Simulation summary

Q: What does r2SCAN give for Hf3CuSi3 (C2/m)?
A: The calculated bandgap energy is 0.00 eV.

Q: What does r2SCAN give for Ra₃Ge₄P₆ (P2₁/m, #11)?
A: The calculated bandgap energy is 0.78 eV.

Task: estimate the HSE06 result for rhombohedral BaTiO3 (R3m).
Answer: calculated bandgap energy 3.96 eV
As measured, BaTiO3 (P4mm) has a band gap of 3.2 eV (undoped).

Q: What does HSE06 give for ScNbN2 (P63/mmc)?
A: The calculated bandgap energy is 0.42 eV.

Task: estimate the HSE06 result for CuHg2BS4 (I-4).
Answer: calculated bandgap energy 1.25 eV

Q: What does HSE06 give for Ba4Mg(CN2)4F2 (P21/c)?
A: The calculated bandgap energy is 4.96 eV.

Q: What does HSE06 give for Ti₂CaSrO₆ (Cmcm, #63)?
A: The calculated bandgap energy is 3.58 eV.

Task: estimate the HSE06 result for GaNaO₂ (Pna2₁, #33).
Answer: calculated bandgap energy 4.66 eV

Q: What does HSE06 give for CuSbSe (Pnma, #62)?
A: The calculated bandgap energy is 0.35 eV.

Task: estimate the HSE06 result for InAlB₂O₆ (R-3, #148).
Answer: calculated bandgap energy 6.00 eV

Task: estimate the r2SCAN result for AlMn₂Ge (I4mm, #107).
Answer: calculated bandgap energy 0.00 eV

Task: estimate the HSE06 result for ZnBa₂O₃ (C2/c, #15).
Answer: calculated bandgap energy 4.41 eV

Q: What does HSE06 give for SnZnLi₂Te₄ (I-42m, #121)?
A: The calculated bandgap energy is 1.34 eV.

Q: What does HSE06 give for Ca₃PBr₃ (Pm-3m, #221)?
A: The calculated bandgap energy is 2.53 eV.

Task: estimate the r2SCAN+U result for Mn₈Ba₈O₂₃ (Cm, #8).
Answer: calculated bandgap energy 1.37 eV

Q: What does r2SCAN give for IrFe₅ (P-62m, #189)?
A: The calculated bandgap energy is 0.00 eV.